Computed values

- HgGa2Te2 (R-3m): vdW-DF3-opt2 (remark: with spin-orbit coupling) energy above competing phases 57 meV/atom
- Pt$_{5}$GaSi (P4/mmm, No. 123): DFT-r2SCAN (remark: with spin-orbit coupling) energy above competing phases 31 meV/atom
- Ca$_{7}$MgIr$_{16}$O$_{48}$ (P$\bar{1}$, No. 2): DFT-r2SCAN (remark: with spin-orbit coupling) energy above competing phases 36 meV/atom
- NbRu$_{3}$ (P6$_{3}$/mmc, No. 194): DFT-r2SCAN energy above competing phases 56 meV/atom, states at Fermi level 1.39 per eV per atom
- ordered Hf$_{0.25}$Zr$_{0.75}$N (Pm$\bar{3}$m, No. 221): DFT-r2SCAN (remark: with spin-orbit coupling) energy above competing phases 41 meV/atom
- Bi$_{2}$CuFeO$_{6}$ (R3, No. 146): r2SCAN+U (remark: with spin-orbit coupling) energy above competing phases 41 meV/atom
- SrAu$_{5}$Hg (I$\bar{4}$m2, No. 119): DFT-r2SCAN (remark: with spin-orbit coupling) energy above competing phases 45 meV/atom
- Y$_{3}$Cu$_{2}$Ga (Cmcm, No. 63): DFT-r2SCAN energy above competing phases 37 meV/atom, states at Fermi level 0.72 per eV per atom
- W$_{24}$Mo$_{7}$Sb (Fm$\bar{3}$m, No. 225): DFT-r2SCAN (remark: with spin-orbit coupling) energy above competing phases 69 meV/atom
- GdBiS$_{3}$ (Pnma, No. 62): r2SCAN+rVV10 (remark: with spin-orbit coupling) energy above competing phases 42 meV/atom
- AuScS2 (R-3m): r2SCAN+rVV10 (remark: with spin-orbit coupling) energy above competing phases 50 meV/atom
- IrO$_{2}$ (Pa$\bar{3}$, No. 205): DFT-r2SCAN (remark: with spin-orbit coupling) energy above competing phases 91 meV/atom
- CsCl-type CeHg (Pm-3m): DFT-r2SCAN energy above competing phases 100 meV/atom, cohesive energy 2.61 eV/atom
- Y$_{17}$Bi$_{6}$SbO$_{36}$ (P1, No. 1): r2SCANh (remark: with spin-orbit coupling) energy above competing phases 138 meV/atom
- CaLu7Bi8O32 (P1): B3LYP (remark: with spin-orbit coupling) energy above competing phases 94 meV/atom
- Al$_{2}$BiAs (I$\bar{4}$2d, No. 122): r2SCAN+rVV10 (remark: with spin-orbit coupling) energy above competing phases 64 meV/atom